First-principles data

Q: What does r²SCAN give for BiAsO4 in Pbcn, #60?
A: The formation energy is -1.42 eV/atom.
Measurements on BiAsO4 (phase not stated) find a formation enthalpy of -795.21 kJ/mol (298.15 K).

Task: estimate the PBEsol result for CrFeB8 in P2/m, #10.
Answer: formation energy -0.29 eV/atom

Q: What does r²SCAN give for CoNi3Cu2 in P2/m, #10?
A: The formation energy is 0.05 eV/atom.

Q: What does r²SCAN give for NbRhAu in I4mm, #107?
A: The formation energy is -0.36 eV/atom.

Q: What does r2SCAN+D3(BJ) give for Pd3SeS5 in R3, #146?
A: The formation energy is -0.32 eV/atom.

Task: estimate the PET-OMat-S (machine-learned potential) result for MgZnGe2As4 in I-4.
Answer: formation energy -0.20 eV/atom

Task: estimate the PBEsol result for La2AuAg3 in Pmm2, #25.
Answer: formation energy -0.41 eV/atom

Task: estimate the MS2 result for Hf2Ta3Pt in R-3m, #166 (remark: doubtful: it includes the strain energy of another functional's geometry).
Answer: formation energy -0.35 eV/atom